DFT results

formula & case & theory & remark & base-10 logarithm of the TiN(100)-to-Al$_2$O$_3$ uptake rate ratio at 150 °C & base-10 logarithm of the TiN(100)-to-Al$_2$O$_3$ uptake rate ratio at 250 °C & base-10 logarithm of the TiN(100)-to-Al$_2$O$_3$ uptake rate ratio at 350 °C \\
\hline
clean TiN(100) versus amorphous Al$_2$O$_3$ with a surface OH density of 7.2 per nm² & initial uptake of bis(tert-butylimido)bis(dimethylamido)molybdenum after the inhibitor pyridine (100 Pa; a full layer wherever it stays), precursor partial pressure 10 Pa & transition-state theory on r2SCAN+rVV10 (no better than guessing on published processes) & this method missed its lab check on sticking probabilities; first steps on ideal surfaces, not a film's selectivity; one patch of a glass that a learned potential made; the slab has a lower form; this approach missed its lab check on selectivity; uptake on TiN(100) may be too low & -51.0 & -43.4 & -37.6 \\